First-principles data

At the HISS level, a thin film exposing the (110) face of BaCaZn (~11 Å thick, outermost Ba replaced by La) shows a WF of 3.1 eV.
At the LDA level, a neutral I vacancy defect (v_I) (1-fold site) in H2Pb3O3I2 (space group P-1, #2) (supercell size: 40 atoms, reference: pure elements) (remark: doubtful: it includes the strain energy of another functional's geometry) shows a defect formation energy of 3.3 eV.
At the HSE06 level, TaFePt2 (space group I4/mmm) (remark: doubtful: it includes the strain energy of another functional's geometry) shows a heat of formation of -0.7 eV per atom.
At the MS1 level, a neutral F interstitial (F_i) in ordered W0.5Mo0.5Se2 (space group P-6m2, #187) (supercell size: 24 atoms, reference: pure elements) (remark: doubtful: it includes the strain energy of another functional's geometry) shows a defect formation energy of 0.2 eV.
According to HSE06, a neutral O interstitial (O_i) in LiSr4Fe3O12 (space group Im-3m, #229) (supercell size: 40 atoms, reference: pure elements) (remark: doubtful: it includes the strain energy of another functional's geometry) has a defect formation energy of 0.0 eV.
At the PBEsol level, a neutral O vacancy defect (v_O) (site 4 of 5) in Sc2AlNbO7 (space group Cm, #8) (supercell size: 33 atoms, reference: pure elements) shows a defect formation energy of 6.0 eV.
According to r2SCAN, an Y-for-La substitution (Y_La) in La2NiAl4Ge2 (space group I4/mmm, #139) (1-in-8 replacement) has a lattice parameter a of 4.247 Å, a c of 19.90 Å, a ⟨d⟩ from the doped site to its 9 NNs of 3.079 Å and an atomic volume change ΔΩ/Ω0 of -1.168 %.
At the HSE06 level, a neutral H interstitial (H_i) in YSc2S3 (space group P-3m1, #164) (supercell size: 24 atoms, reference: pure elements) (remark: doubtful: it includes the strain energy of another functional's geometry) shows a defect formation energy of 0.2 eV.
According to PBEsol+U, a CaCoF4(101) slab (space group I41/a, #88) (9.4 Å thick film) has a calculated E_gap of 2.8 eV.
According to r2SCAN+D3(BJ)-ATM, a Sb-for-Se substitution (Sb_Se) (site 2 of 4) in ordered W0.5Mo0.5S0.5SeTe0.5 (space group P3m1, #156) (1-in-12 replacement) (remark: doubtful) has a total magnetization of the cell of 0.146 Bohr magnetons and a maximum local spin moment of 0.021 Bohr magnetons.
At the HSE06 level, ordered CrTa0.5Nb0.5C2 (space group R-3m, #166) shows a calculated E_gap of 0.0 eV.
According to PET-OMat-S (machine-learned potential), Ta5Ga3 (space group I4/mcm, #140) has a mean atomic volume of 17 A^3/atom.
At the PET-OMAD-S (machine-learned potential) level, a Sn2Si5C(010) slab (space group Cm, #8) (5.8 Å thick film) shows a surface energy σ of 1.1 J/m2.
At the WC level, YPtP (space group P-6m2, #187) shows an electronic DOS in a window of about ±0.2 eV centered on the Fermi energy of 0.394 states/eV per atom and a mean Fermi speed of 5.324 10⁵ m/s.
At the LDA level, a Cs2AgVS4(010) slab (space group Fddd, #70) (13.9 Å thick film) shows a calculated smallest valence-to-conduction band gap at the same k-point of 1.038 eV.
According to rVV10, a sheet of TiCl2 (space group R3m) (3 layers) (remark: doubtful) has a conduction band minimum below the vacuum level of 3.7 eV.
At the PBEsol+D3(BJ) level, a BaLaS2F(100) slab (space group P4/nmm, #129) (4.2 Å thick film) shows a conduction band minimum below the vacuum level of 3.0 eV.
According to PET-MAD-S 1.6 (machine-learned potential), a Sn-for-Ti substitution (Sn_Ti) in Ti2Rh (space group I4/mmm, #139) (1-in-18 replacement) has a substitutional energy of 0.6 eV.
At the r2SCAN level, PdTaF6 (space group C2/m, #12) (remark: doubtful: it includes the strain energy of another functional's geometry) shows a heat of formation of -2.7 eV per atom.
According to r2SCAN+rVV10, the (010) surface of Sc6Zn5Sn (space group Cmmm) (21.3 Å film) has a surface energy σ of 1.7 J/m2.
According to r2SCAN, the (100) surface of Sr2TeH2 (space group I4/mmm) (8.2 Å film) has a conduction band minimum below the vacuum level of 1.5 eV.
According to PBEsol, a neutral Ge-on-Mo antisite (next to 2 V) in VMo5Ge2 (space group P-4m2) (32-atom cell, from the pure elements) has a defect formation energy of 1.7 eV.
At the HSE06 level, an ordered Mg0.25Hg0.75Te(11-20) slab (space group R3m, #160) (6.9 Å thick film) shows an ionization potential (IP) of 5.5 eV.
At the PET-OMat-S (machine-learned potential) level, Sn substituting for In (site 1 of 2) in YZnIn6 (space group P4/mmm) (1 in 24) shows a substitutional energy of -0.1 eV.